At the DFT-r2SCAN level, IrRhFe in P3m1 shows a real part of the relative permittivity at 633 nm of -17 and an imaginary dielectric function ε<sub>2</sub>(633 nm) of 31.